Computed values

BiYO3 [#15], Sn_{Bi} center, 1 in 8 by HISS -> calculated gap between filled and empty levels 2.090 eV, net spin moment of the cell 1 μB, largest spin moment on one atom 0.144 μB
MgSc2Sn [P4/mmm] by HSE06 -> density of states within about 0.4 eV of the Fermi level 0.739 states/eV per atom
HfNb5B4 [P4/m] by LDA (remark: doubtful: it includes the strain energy of another functional's geometry) -> energy of mixing from Nb3B2 and Hf3B2 in the P4/mbm structure 10.12 meV/atom
Pt2Fe(101) [#139], 13.2 Å film by PBEsol -> surface energy 2.32 J/m2